DFT results

compound, system, theory, remark, result
beta-Si3N4, "Au interstitial defect, total spin moment of 1 μB in the 0 charge state and 0 μB in the -1 charge state", DD-r2SCAN, such values missed their lab check, "vertical luminescence energy for conduction-band electron capture, initial defect charge 0 1.95 eV; vertical defect-to-conduction-band transition energy, initial charge -1 3.72 eV; Eem for hole capture at q = -1 (vertical, if radiative) 3.23 eV; vertical optical ionization energy, hole to the valence band, initial charge state 0 5.00 eV"
monoclinic HfO2, "B interstitial defect, net magnetization 1 μB (q = +2), 0 μB (q = +1), metastable geometry for q = +1", HSE06, one charge is never the lowest (negative U); the host also self-traps holes; such energies were too low in their lab check, "Eem for hole capture at q = +1 (vertical, if radiative) 2.10 eV; vertical optical ionization energy, hole to the valence band, initial charge state +2 5.05 eV"